DFT results

Within r²SCAN+rVV10//rev-vdW-DF2, the reaction CNH2* → NH2* + C* on Al-terminated NiAl(100) (remark: the same calculation in rev-vdW-DF2 missed its lab check) is found to have an activation energy (Ea) relative to the adsorbed reactant state of 0.52 eV.